Computed values

| compound | space group | case | method | remark | result |
|---|---|---|---|---|---|
| HfNb₃O₈ | Immm | -1% isotropic strain within the (001) plane | PBE | - | maximum first-shell O–neighbour separation r_max 2.112 angstrom; out-of-plane strain ε_⊥ for the (001) orientation 0.515 % |
| VP2O7 | P21/c | -1.6% biaxial strain in the (001) plane | PBEsol | - | maximum first-shell O–neighbour separation r_max 1.605 angstrom; out-of-plane strain ε_⊥ for the (001) orientation 0.281 % |
| SnGe₂O₆ | C2 | +2.4% isotropic strain within the (001) plane | r2SCAN | - | maximum first-shell O–neighbour separation r_max 1.947 angstrom |
| Ga₄SnO₈ | C2/m | +3% isotropic strain within the (100) plane | PBE | - | maximum first-shell O–neighbour separation r_max 2.158 angstrom; out-of-plane strain ε_⊥ for the (100) orientation -3.506 % |
| CuMnO₂ | P1̄ | under 5 GPa | PBEsol | - | maximum first-shell O–neighbour separation r_max 1.920 angstrom; volume change -4.258 % |
| SnGe3O8 | P2 | -2% uniaxial strain along [001] | PBEsol | - | maximum first-shell O–neighbour separation r_max 2.108 angstrom; mean ε_trans 0.641 % |
| orthorhombic LaInO₃ | - | uniaxial strain ε = -0.75% along [010] | PBE | - | maximum first-shell O–neighbour separation r_max 2.498 angstrom; mean ε_trans 0.233 % |
| LaPb₂TaO₆ | C2/m | +3% isotropic strain within the (001) plane | PBEsol | - | maximum first-shell O–neighbour separation r_max 2.019 angstrom; out-of-plane strain ε_⊥ for the (001) orientation -4.498 % |
| orthorhombic YCrO₃ | - | +3% isotropic strain within the (001) plane | PBEsol | not the ground state | maximum first-shell O–neighbour separation r_max 2.291 angstrom; out-of-plane strain ε_⊥ for the (001) orientation -2.925 % |
| BaLaGaO₄ | I4mm | uniaxial strain ε = -3% along [001] | PBE | doubtful | maximum first-shell O–neighbour separation r_max 2.401 angstrom |
| LiMnO₂ | Fddd | -2.25% isotropic strain within the (001) plane | PBEsol | - | maximum first-shell O–neighbour separation r_max 2.377 angstrom; out-of-plane strain ε_⊥ for the (001) orientation 3.202 % |
| karrooite (MgTi₂O₅) | Cmcm | - | PBEsol | - | maximum first-shell O–neighbour separation r_max 2.193 angstrom |
| WNbO₄ | Cmmm | +4.5% isotropic strain within the (001) plane | PBEsol | - | maximum first-shell O–neighbour separation r_max 2.131 angstrom; out-of-plane strain ε_⊥ for the (001) orientation -2.554 % |
| γ-WO₃ | - | under 2 GPa | PBE | - | maximum first-shell O–neighbour separation r_max 1.983 angstrom; volume change -4.591 % |
| TiRu₃O₈ | C2/m | uniaxial strain ε = -1% along [001] | r2SCAN | - | maximum first-shell O–neighbour separation r_max 2.010 angstrom; mean ε_trans 0.414 % |
| Li₄TiCO₆ | C2 | -3% isotropic strain within the (001) plane | r2SCAN | - | maximum first-shell O–neighbour separation r_max 1.923 angstrom; out-of-plane strain ε_⊥ for the (001) orientation 4.696 % |
| BaMgTe2O7 | Ama2 | -3% uniaxial strain along [100] | r2SCAN | - | maximum first-shell O–neighbour separation r_max 2.028 angstrom; mean ε_trans 1.039 % |
| AgCuO | Cmcm | -1.5% biaxial strain in the (100) plane | PBEsol | - | maximum first-shell O–neighbour separation r_max 1.820 angstrom; out-of-plane strain ε_⊥ for the (100) orientation 1.542 % |
| ZrMo₂O₈ | C2/c | -3% isotropic strain within the (010) plane | PBE | - | maximum first-shell O–neighbour separation r_max 2.390 angstrom; out-of-plane strain ε_⊥ for the (010) orientation 5.285 % |
| thortveitite-type Mg2As2O7 | C2/m | -3% biaxial strain in the (010) plane | PBE | - | maximum first-shell O–neighbour separation r_max 1.725 angstrom; out-of-plane strain ε_⊥ for the (010) orientation 3.210 % |
| Si₂P₂O | Cmc2₁ | - | PBE | - | maximum first-shell O–neighbour separation r_max 1.684 angstrom |
| columbite CaNb₂O₆ | - | -0.75% isotropic strain within the (001) plane | LDA | - | maximum first-shell O–neighbour separation r_max 2.056 angstrom; out-of-plane strain ε_⊥ for the (001) orientation 0.546 % |
| PtHgO₂ | P2₁/c | uniaxial strain ε = -1% along [010] | PBEsol | - | maximum first-shell O–neighbour separation r_max 2.142 angstrom; mean ε_trans 0.401 % |
| ordered Hf₀.₂₅Ti₀.₇₅O₂ | C222 | under 4 GPa | PBEsol | - | maximum first-shell O–neighbour separation r_max 2.089 angstrom; volume change -2.082 % |